| Formula | Space group | Method | Remark | Highest zone-center phonon frequency [cm-1] |
|---|---|---|---|---|
| Ti-Au-Cu-Zn compound TiAuCuZn | #216 | PET-OMat-S (machine-learned potential) | without LO-TO splitting | 213 |
| ordered Ga0.5Al0.5P0.5Sb0.5 | #24 | r2SCAN | without LO-TO splitting | 383 |